DFT results

formula	theory	remark	result	observed
germanium/SiGe (Ge content 84.375%) heterojunction on Si0.75Ge0.25(001)	HSE06+SOC	-	conduction band offset of Si0.15625Ge0.84375 with respect to Ge -0.0791 eV; valence band offset of Ge with respect to Si0.15625Ge0.84375 0.169 eV; computed band gap E_g of Ge 0.583 eV; computed band gap E_g of Si0.15625Ge0.84375 0.673 eV	-
Hg0.5Zn0.5S/Ge on Ge(110)	HSE06+SOC	this method failed a lab check: barrier for electrons	conduction band offset of Ge with respect to Hg0.5Zn0.5S 0.630 eV	-
In0.125Al0.5625Ga0.3125Sb/gallium antimonide heterojunction on GaSb(001)	HSE06+SOC	-	conduction band offset of GaSb with respect to In0.125Al0.5625Ga0.3125Sb -0.409 eV; valence band offset of In0.125Al0.5625Ga0.3125Sb with respect to GaSb -0.197 eV; computed band gap E_g of In0.125Al0.5625Ga0.3125Sb 1.19 eV; computed band gap E_g of GaSb 0.589 eV	-
BaTiO3/KTaO3 on BaTiO3(001)	a dielectric-dependent hybrid+SOC	this method failed a lab check: barrier for electrons	conduction band offset of KTaO3 with respect to BaTiO3 0.168 eV	-
LaAl0.5Y0.5O3/La0.5Bi0.5ScO3 heterojunction on La0.5Bi0.5ScO3(001)	a dielectric-dependent hybrid+SOC	this method failed a lab check: barrier for electrons	conduction band offset of La0.5Bi0.5ScO3 with respect to LaAl0.5Y0.5O3 -2.13 eV	-
Zn0.375Cd0.625Se/Hg0.5Zn0.3125Cd0.0625Mg0.125S on Zn0.625Cd0.375Se(001)	HSE06+SOC	-	conduction band offset of Hg0.5Zn0.3125Cd0.0625Mg0.125S with respect to Zn0.375Cd0.625Se -0.394 eV; valence band offset of Zn0.375Cd0.625Se with respect to Hg0.5Zn0.3125Cd0.0625Mg0.125S 0.306 eV; computed band gap E_g of Zn0.375Cd0.625Se 1.60 eV; computed band gap E_g of Hg0.5Zn0.3125Cd0.0625Mg0.125S 1.51 eV	-
InGaP (In content 12.5%)/In0.5Al0.125Ga0.375P heterojunction on GaAs(001)	HSE06+SOC	-	conduction band offset of In0.5Al0.125Ga0.375P with respect to In0.125Ga0.875P 0.116 eV; valence band offset of In0.125Ga0.875P with respect to In0.5Al0.125Ga0.375P 0.173 eV; computed band gap E_g of In0.125Ga0.875P 1.77 eV; computed band gap E_g of In0.5Al0.125Ga0.375P 2.05 eV	-
InGaAs (In content 25%)/In0.3125Al0.5Ga0.1875As heterojunction on InP(001)	HSE06+SOC	-	conduction band offset of In0.3125Al0.5Ga0.1875As with respect to In0.25Ga0.75As 0.493 eV; valence band offset of In0.25Ga0.75As with respect to In0.3125Al0.5Ga0.1875As 0.296 eV; computed band gap E_g of In0.25Ga0.75As 0.609 eV; computed band gap E_g of In0.3125Al0.5Ga0.1875As 1.40 eV	-
GaSb/Hg0.1875Mg0.8125Se on GaSb(110)	HSE06+SOC	this method failed a lab check: barrier for electrons	conduction band offset of Hg0.1875Mg0.8125Se with respect to GaSb -0.246 eV	-
germanium/silicon heterojunction on Si0.63Ge0.37(110)	HSE06+SOC	-	conduction band offset of Si with respect to Ge -0.368 eV; valence band offset of Ge with respect to Si 0.891 eV; computed band gap E_g of Ge 0.491 eV; computed band gap E_g of Si 1.01 eV	the interface of Si with Ge: conduction band offset = 0.222 eV (in size, 298 K, n-Ge on p-Si heterojunction, capacitance-voltage), valence band offset = 0.81 eV (Ge's edge is the higher, strained Ge on (001) Si)
AlGaSb (Al content 18.75%)/aluminum antimonide heterojunction on InAs(001)	HSE06+SOC	-	conduction band offset of AlSb with respect to Al0.1875Ga0.8125Sb 0.242 eV; valence band offset of Al0.1875Ga0.8125Sb with respect to AlSb 0.367 eV; computed band gap E_g of Al0.1875Ga0.8125Sb 0.810 eV; computed band gap E_g of AlSb 1.42 eV	-
GaAsSb (Sb content 18.75%)/In0.1875Al0.1875Ga0.625As heterojunction on In0.1875Al0.1875Ga0.625As(001)	HSE06+SOC	-	conduction band offset of In0.1875Al0.1875Ga0.625As with respect to GaAs0.8125Sb0.1875 0.0391 eV; valence band offset of GaAs0.8125Sb0.1875 with respect to In0.1875Al0.1875Ga0.625As 0.310 eV; computed band gap E_g of GaAs0.8125Sb0.1875 0.936 eV; computed band gap E_g of In0.1875Al0.1875Ga0.625As 1.29 eV	-